Simulation summary

Crystal & Symmetry & Functional & Result \\
\hline
KSbP$_2$S$_6$ & #4 & r²SCAN shifted to the HSE06 gap & refractive index extrapolated to infinite wavelength 2.37; optical dielectric constant 5.62; real refractive index (589 nm) 2.52; Δn (long-wavelength limit) 0.181; birefringence at a wavelength of 589 nm 0.213; Abbe value 12 \\
Hf$_3$Pd$_{12}$Ga & #123 & r²SCAN & maximum ρλ over the transport axes 101 ×10⁻¹⁶ Ω m² \\